Computed values

Pt6MnMg (space group P4/mmm, No. 123)
functional: r²SCAN
modulus of the Mn atomic spin moment with SO coupling: 4.04 Bohr magnetons
total spin mag. moment incl. SO coupling: 4.25 μB per formula unit

Cm2TeS2 (space group P-3m1, No. 164)
functional: r2SCAN+rVV10
magnitude of the Cm spin magnetic moment with spin-orbit coupling: 6.50 Bohr magnetons

BaCm2Si2S8 (space group Cc, No. 9)
functional: r²SCAN
magnitude of the Cm spin magnetic moment with spin-orbit coupling: 6.56 Bohr magnetons
total spin mag. moment incl. SO coupling: 13.67 μB per formula unit

PuPa2Ba3As6 (space group C2/m, No. 12)
functional: r2SCAN+rVV10
modulus of the Pa atomic spin moment with SO coupling: 0.15 Bohr magnetons
modulus of the Pu atomic spin moment with SO coupling: 4.66 Bohr magnetons
total spin mag. moment incl. SO coupling: 5.38 μB per formula unit

CoAm2O4 (space group P-1)
functional: r2SCAN+U
modulus of the Co atomic spin moment with SO coupling: 2.39 Bohr magnetons
total spin mag. moment incl. SO coupling: 9.03 μB per formula unit

AmCdBa2O6 (space group Fm-3m, No. 225)
functional: r²SCAN
modulus of the Am atomic spin moment with SO coupling: 2.99 Bohr magnetons

CoPuSb (space group F-43m, No. 216)
functional: r²SCAN
modulus of the Pu atomic spin moment with SO coupling: 4.45 Bohr magnetons
modulus of the Co atomic spin moment with SO coupling: 1.22 Bohr magnetons
total spin mag. moment incl. SO coupling: 3.87 μB per formula unit

IrCuNa2F7 (space group Imma, No. 74)
functional: r²SCAN
modulus of the Cu atomic spin moment with SO coupling: 0.71 Bohr magnetons